Calculated properties

- tetragonal Ba2Sc2O5 [P4/mmm, No. 123], temperature: 1200: PET-MAD, by classical dynamics mean CLTE, 300 K to 1200 K (MD, universal potential) 13.6 ppm/K
- cubic Sc3SbTe3 [I4132, No. 214], temperature: 1200: PET-MAD, by classical dynamics mean CLTE, 300 K to 1200 K (MD, universal potential) 16.4 ppm/K
- rhombohedral Ni4Ga3Ge4 [R-3m, No. 166], temperature: 1200: PET-MAD, by classical dynamics mean CLTE, 300 K to 1200 K (MD, universal potential) 18.6 ppm/K